DFT results

Crystal	Case	Theory	Remark	Result
amorphous InGaZnO₄ with a low mass density of 5.53 g cm⁻³	O atom (of a hydroxyl; neighbours In at 2.15 Å (which has 6 O), In at 2.19 Å (6 O), In at 2.48 Å (6 O); H at 0.964 Å; 0.96 Å from the defect) at interstitial H (charge +1; as a hydroxyl; nearest metals In at 2.6 Å, Zn at 2.7 Å, In at 2.8 Å, Ga at 3.0 Å and In at 3.1 Å)	HSE06 ΔSCF on r2SCAN geometries	a learned potential made the glass; without the cell's charged background, about 0.2 eV higher per unit of positive charge	O 1s XPS binding energy shift vs. the mean over O atoms in the defect-free film 1.43 eV
dried amorphous SiO2, with strained, exposed Si and 1.4 free OH per nm²	O atom (in C5HF6O2; bonded to C, and to Si of the surface) of reacted hexafluoroacetylacetone (enol) (split into C5HF6O2 (on Si) and H (on O)), coverage 0.69 per nm²	PBEsol ΔSCF on r2SCAN+rVV10 geometries	not checked against measurements; one small patch, and a learned potential made the glass; the surface is metastable, as it has a lower form; other products may be lower	core-level O 1s binding-energy shift (relative to O bonded to C in gaseous Hhfac) 0.46 eV